At the rVV10 level, ErSCl in No. 59 shows a volume of 26.2 Å³ per atom.
According to PET-OMat-S (machine-learned potential), BiMg₂Rb₂As in No. 74 has a volume of 33.8 Å³ per atom.
At the SevenNet-l3i5 (machine-learned potential) level, Sn₃GaAl₂Ag₂Ba₂ in No. 5 shows a volume of 26.7 Å³ per atom.
At the r²SCAN level, Ga₆PSb₃As₂ in No. 5 shows a volume of 25.2 Å³ per atom.